GGA-PBEsol gives tetragonal Al8NiCoRh6 (I4/mmm) ((001) biaxial strain, ε_∥ = +3%, ε_⊥ = 0) a DOS within ~0.4 eV of E_F of 0.410 states/eV per atom, an energy relative to the unstrained structure of 30.89 meV atom⁻¹ and a mean in-plane stress σ_∥ (positive = tensile) of 12.08 GPa.

HSE06 gives triclinic Ag2CoSb8 (P-1) a DOS within ~0.4 eV of E_F of 0.377 states/eV per atom.

AM05 predicts that orthorhombic Mg3Ni6V2Ta (Cmmm) has a DOS within ~0.4 eV of E_F of 0.789 states/eV per atom.

r²SCAN gives triclinic IrCoSb2O8 (P-1) a DOS within ~0.4 eV of E_F of 0.428 states/eV per atom.

MGGAC gives monoclinic H2VO3 (C2/c) (spin-paired calculation) a DOS within ~0.4 eV of E_F of 0.296 states/eV per atom.

PBEsol+SOC predicts that tetragonal Al3FeMn2 (P4/mmm) (under biaxial strain of -2% in the (001) plane) has a DOS within ~0.4 eV of E_F of 0.867 states/eV per atom, a largest local spin magnetic moment μ_spin of 2.029 μB and a magnitude of the largest atomic orbital magnetic moment of 0.039 μB.

optB86b-vdW gives CaLaY2Te4 (Imma) (Imma order with 46% unlike pairs) a DOS within ~0.4 eV of E_F of 0.562 states/eV per atom.

GGA-PBEsol predicts that Ti3Ru2Cu (I4/mmm) (I4/mmm order with 56% unlike pairs) has a DOS within ~0.4 eV of E_F of 0.700 states/eV per atom and an E − E(P4/mmm ordering) of 15.48 meV atom⁻¹.

LDA gives cubic PbAuAs (P213) a DOS within ~0.4 eV of E_F of 0.445 states/eV per atom.

r²SCAN gives orthorhombic InPdV2Nb2 (Cmm2) (-1.6% [010] uniaxial strain) a DOS within ~0.4 eV of E_F of 0.753 states/eV per atom, an energy relative to the unstrained structure of 3.069 meV atom⁻¹ and a longitudinal stress in uniaxial tension (+) or compression (−) of -3.459 GPa.

r²SCAN gives TiGa4 (Im-3m) a DOS within ~0.4 eV of E_F of 0.804 states/eV per atom.

BLYP gives CuZn5O6 (P3m1) a DOS within ~0.4 eV of E_F of 0.329 states/eV per atom.